DFT results

SnCdAg<sub>2</sub>S<sub>2</sub>Se<sub>2</sub> [C2, no. 5] by PET-OMat-S (machine-learned potential) → volume 26.9 Å³ per atom
Rb<sub>2</sub>GeF<sub>2</sub>Cl<sub>4</sub> [I4/mmm, no. 139] by r2SCAN → formation energy -2.06 eV per atom
Ni2SnO4 [Fd-3m] by LMBJ (remark: not the ground state) → largest spin moment on one atom 1.799 μB
AgBS<sub>2</sub> [C2/m, no. 12] by PET-MAD-S 1.6 (machine-learned potential) → shear modulus (Hill average) 19.90 GPa, Young's modulus (Hill average) 52.88 GPa, Poisson's ratio (Hill average) 0.328, longitudinal speed of sound in a polycrystal 4.342 km/s, transverse speed of sound in a polycrystal 2.195 km/s, elastic Debye temperature 277.6 K